According to MACE-MPA-0 (machine-learned potential), a neutral Li vacancy (next to 4 Ge and 4 Li) in Li2AuGe [F-43m] (32-atom cell, from the pure elements) has an energy of formation of 0.83 eV.